At the r2SCAN level, BaSc2Se4O12 (P-1) shows a unit cell dimension a of 5.375 Å, a b-axis lattice constant of 7.078 Å and a c of 7.976 Å.
According to HSEsol, As substituting for Si (site 2 of 5) in Ge6Si5C (Pm) (1 in 10) has an electronic DOS in a window of about ±0.4 eV centered on the Fermi energy of 0.117 states/eV per atom.
According to HISS+SOC, K2PbSn2Se4 (C2/m) has a calculated minimum direct band gap of 1.232 eV.
At the HSE06 level, CoPdNi3(010) (Cm) (3.8 Å thick film) (remark: doubtful: the cells may be in different spin or electronic states, so their differences needn't come from the stated change) shows an electronic DOS in a window of about ±0.2 eV centered on the Fermi energy of 0.164 states/eV per atom, a spin polarization near the Fermi level of 21.38 % and a maximum local spin moment of 2.383 Bohr magnetons.
At the HSE06 level, Sc6Sn2Si(10-10) (P-62m) (13.3 Å thick film) (remark: doubtful: it includes the strain energy of another functional's geometry) shows a surface formation energy of 1.39 J m⁻².
According to HSE06, a thallium-on-lead substitution (TlPb) (site 2 of 2) in Pb6S5 (C2/m) (1/18 substitution) has a calculated widest DOS gap near the Fermi level E_F of 0.361 eV and a calculated energy gap between occupied and unoccupied states of 0.000 eV.
At the PBEsol+D3 level, SrCaAuZn(010) (Amm2) (8.6 Å thick film) shows an electronic DOS in a window of about ±0.2 eV centered on the Fermi energy of 0.672 states/eV per atom.
According to HSE06, NiV2O6(001) (C2/c) (5.3 Å thick film) has an ionization potential (IP) of 9.35 eV.
According to HSEsol, CoCu7(010) (P21/m) (6.2 Å thick film) has an electronic DOS in a window of about ±0.2 eV centered on the Fermi energy of 0.250 states/eV per atom and a spin polarization near the Fermi level of 1.04 %.
At the MS-B86bl level, Te substituting for Se (site 3 of 4) in Nb2WReSe8 (Pmm2) (1 in 16) (remark: doubtful: it includes the strain energy of another functional's geometry) shows a substitution energy of 0.36 eV.
According to HSEsol, neutral oxygen at an interstitial site (O_i) in Ti2In2N (R-3m) (simulation box of 35 atoms) has an electronic DOS in a window of about ±0.4 eV centered on the Fermi energy of 0.388 states/eV per atom.
At the r2SCAN level, a neutral vacant nickel site (VNi) (site 1 of 2) in ScNi2AsO6 (R3) (simulation box of 40 atoms) shows a net spin magnetic moment per cell of 4 Bohr magnetons and a maximum local spin moment of 1.647 Bohr magnetons.
According to PBEsol, LiLa2CuO2S2 (P-4m2) has a unit cell dimension a of 3.956 Å and a c of 8.422 Å.
According to r2SCAN, AlGa3Ge2O10 (Cm) has an atomic volume of 10.5 Å³/atom.
At the BEEF-vdW level, V5Mn6Ge (Cmmm) (remark: doubtful) shows an electronic DOS in a window of about ±0.4 eV centered on the Fermi energy of 0.784 states/eV per atom and a spin polarization near the Fermi level of -20.89 %.
According to optB88-vdW, ordered Hf0.5Zr0.5N (P-6m2) has an electronic DOS in a window of about ±0.2 eV centered on the Fermi energy of 0.266 states/eV per atom.